DFT results

According to r²SCAN, GaAs (F-43m) (under a constant hydrostatic pressure of 8 GPa, in tension along [111], other stresses relaxed, stress and strain counted from the hydrostatic state) has a shortest Ga-As distance (among the unstrained crystal's neighbours, at the highest stress) of 2.41 Å and a longest Ga-As distance (among the unstrained crystal's neighbours, at the highest stress) of 2.83 Å.